PBEsol on r2SCAN+rVV10 geometries run on shorted Hf0.5Zr0.5O2-based FeCAP (Pca21 phase, (111) orientation) with Pt(111) electrodes, 6 cation planes thick, ordered alloy, fcc Pt strained to fit the film, abrupt single-domain model, polarization counted from cubic fluorite, with 1 O removed for each outermost cation at its top interface, polarized away from the top interface (remark: not checked against measurements) finished: normal component of the electric field within the film (negative if directed against the polarisation) = 4.5 MV/cm
RPBE on r2SCAN+rVV10 geometries run on shorted Hf0.5Zr0.5O2-based FeCAP (Pca21 phase, (111) orientation) with Ir(111) electrodes, 6 cation planes thick, ordered alloy, fcc Ir strained to fit the film, abrupt single-domain model, polarization counted from cubic fluorite, with 1/2 O removed and 1/2 F added for each outermost cation at its top interface, polarized away from the top interface (remark: not checked against measurements) finished: normal component of the electric field within the film (negative if directed against the polarisation) = 2.7 MV/cm
PBEsol on r2SCAN+rVV10 geometries run on short-circuited Pt(111)/wurtzite Al0.67Sc0.33N(0001)/Pt(111) capacitor, thickness 8 cation planes, zigzag-ordered alloy, fcc Pt electrode strained to the film, abrupt single-domain model, top-interface electrode layer adjacent to the film made entirely of Nb, polarization oriented away from the top interface (remark: not checked against measurements; an electrode reconstructed) finished: normal component of the electric field within the film (negative if directed against the polarisation) = 7.6 MV/cm
r2SCAN+rVV10 run on zero-bias MIM junction of FE Hf0.5Zr0.5O2(111) (Pca2_1) with Ru(0001) on both sides, 6 cation layers thick, ordered cation sublattice, hcp Ru matched to the film's in-plane cell, single-domain model with abrupt interfaces, polarization taken relative to cubic fluorite, Mo-substituted first electrode plane at the top interface, polarization pointing away from that interface (remark: not checked against measurements) finished: normal component of the electric field within the film (negative if directed against the polarisation) = 5.9 MV/cm